| Formula | Space group | System | Functional | Remark | Result |
|---|---|---|---|---|---|
| tetragonal Co₂PtAl | I4/mmm, tetragonal | - | DFT (LDA) | - | net magnetic moment 0.67 μB/atom |
| α-sodium cobalt oxide | - | - | DFT-PBEsol | - | formation energy -1.35 eV/atom |
| orthorhombic Zr₈C₃N₅ | Cmm2, orthorhombic | Nb atom occupying a Zr lattice site (NbZr) (site 2 of 4), 12.5% Nb-doped | DFT-PBEsol | - | density of states within about 0.4 eV of the Fermi level 0.281 states/eV per atom |
| hexagonal hafnium nitride | P6₃/mmc, hexagonal | - | DFT-PBE | - | density of states within about 0.2 eV of the Fermi level 0.250 states/eV per atom |
| hexagonal LiC₆ | P6/mmm, hexagonal | neutral O at an interstitial site (Oᵢ), Li-rich limit, 42-atom supercell | r2SCAN+D4 | doubtful: it includes the strain energy of another functional's geometry | formation energy -0.32 eV |
| cubic ordered Mg₀.₇₅Cd₀.₂₅ | Pm3̄m, cubic | (111) slab, 5.0 Å thick | DFT (LDA) | - | work function 4.02 eV |
| theta-Al₂Cu | - | (101) slab, 5.7 Å thick | EAM (force field) | - | surface energy 1.22 J/m2 |
| cubic Na₃CoO₃ | I4̄3m, cubic | - | DFT-PBE | - | computed widest gap near the Fermi level 0.695 eV; computed gap between filled and empty levels 0.695 eV |
| Na2Mn2AsSb | P4mm | neutral Mn vacancy, 24-atom cell, from the pure elements | DFT-PBEsol | - | formation energy 0.95 eV |
| monoclinic Ta₅SbAs₃ | Cm, monoclinic | - | revPBE | doubtful: it includes the strain energy of another functional's geometry | formation energy -0.33 eV/atom |
| InGaAlSb2As | Pm | neutral As-on-Sb antisite (site 2 of 4), 24-atom cell, from the pure elements | DFT-PBE | doubtful: it includes the strain energy of another functional's geometry | formation energy -0.50 eV |
| ScTiN2 | P4/mmm | - | DFT-PBEsol | - | computed band gap 0.00 eV |